DFT results

A (0001) slab of hexagonal InZnGd [P63/mmc, no. 194] (top layer half a layer of Gd, then ZnIn) was studied in r2SCAN meta-GGA, where its work function φ equals 2.5 eV.
A (0 1 0) slab of orthorhombic Ba7Ge6 [Pnma, no. 62] (top layer half a layer of Ba, then Ba and Ge) was studied in r2SCAN meta-GGA, where its work function φ equals 2.4 eV.
A (0001) slab of hexagonal Zn5La [P6/mmm, no. 191] (top layer LaZn2, then 3 Zn) was studied in r2SCAN meta-GGA, where its work function φ equals 3.7 eV.
A (0 0 1) slab of monoclinic Ni7Fe5 [C2/m, no. 12] (top layer FeNi2, then FeNi2 and FeNi2) was studied in r2SCAN meta-GGA, where its work function φ equals 4.7 eV.
A (01-12) slab of rhombohedral Os2Ba6ON6 [R-3, no. 148] (top layer 2 N, then Ba2Os2N2) was studied in r2SCAN meta-GGA, where its work function φ equals 2.9 eV.
Within r2SCAN meta-GGA, a (0 0 1) slab of orthorhombic Co2Sc3Ge3 [Cmcm, no. 63] (top layer ScGe, then Sc) is found to have a work function φ of 3.6 eV.
Within r2SCAN meta-GGA, a (1 0 7) slab of tetragonal Cu4La3P4O2 [I4/mmm, no. 139] (top layer Cu, then O) is found to have a work function φ of 4.0 eV.
Within r2SCAN meta-GGA, the (001) surface of WPt2 [Immm] (ending in Pt over W) is found to have a work function φ of 5.5 eV.
A (1 0 0) slab of orthorhombic Zr2S [Pnnm, no. 58] (top layer half a layer of S, then Zr, S, Zr, Zr, Zr, ZrS, Zr, Zr, ZrS, Zr, Zr, Zr, S, Zr and 2 S) was studied in r2SCAN meta-GGA, where its work function φ equals 4.0 eV.
A (1 0 0) slab of cubic AuNi4Er [F-43m, no. 216] (top layer 2 Ni, then Er) was studied in r2SCAN meta-GGA, where its work function φ equals 4.4 eV.
Within r2SCAN meta-GGA, the (11-20) surface of HfNiGa [P-62m] (ending in 2 Ga over 3 Ni) is found to have a work function φ of 4.6 eV.
A (1 1 0) slab of orthorhombic Rh3Y2Ge5 [Ibam, no. 72] (top layer Ge, then 2 Rh) was studied in r2SCAN meta-GGA, where its work function φ equals 4.5 eV.
A (1 0 1) slab of tetragonal Pd5MnS [P4/mmm, no. 123] (top layer half a layer of Pd, then Pd and Pd) was studied in r2SCAN meta-GGA, where its work function φ equals 4.5 eV.
The (10-11) surface of ScNi5 [P6/mmm] (ending in half a plane of Ni over Ni and Ni) was studied in r2SCAN meta-GGA, where its work function φ equals 4.3 eV.
Within r2SCAN meta-GGA, a (1 1 1) slab of Heusler SnTiPd2 (top layer Pd, then Sn) is found to have a work function φ of 4.0 eV.
A (10-11) slab of rhombohedral InZr2N [R-3m, no. 166] (top layer Zr, then N) was studied in r2SCAN meta-GGA, where its work function φ equals 3.5 eV.
Within r2SCAN meta-GGA, a (0 0 1) slab of triclinic Mo6EuS8 (top layer Eu, then S) is found to have a work function φ of 2.6 eV.
A (0 0 1) slab of tetragonal Cu2SmGe2 [I4/mmm, no. 139] (top layer Sm, then Ge) was studied in r2SCAN meta-GGA, where its work function φ equals 2.3 eV.
Within r2SCAN meta-GGA, a (11-20) slab of hexagonal FeSc6Sb2 [P-62m, no. 189] (top layer Sc, then 2 Sc) is found to have a work function φ of 3.1 eV.
Within r2SCAN meta-GGA, a (10-11) slab of rhombohedral Al7Au3Dy [R-3c, no. 167] (top layer AuAl, then Dy) is found to have a work function φ of 4.0 eV.
A (10-10) slab of hexagonal SnZnY [P63/mmc, no. 194] (top layer half a layer of Y, then ZnSn) was studied in r2SCAN meta-GGA, where its work function φ equals 3.3 eV.
A (1 1 0) slab of tetragonal GaMg8 [I4/mmm, no. 139] (top layer 3 Mg, then 3 Mg) was studied in r2SCAN meta-GGA, where its work function φ equals 3.8 eV.
A (1 0 0) slab of fct PtCo (top layer Pt, then Co) was studied in r2SCAN meta-GGA, where its work function φ equals 4.6 eV.
The (001) surface of CaPdBN [P4/nmm] (ending in CaN over B) was studied in r2SCAN meta-GGA, where its work function φ equals 1.9 eV.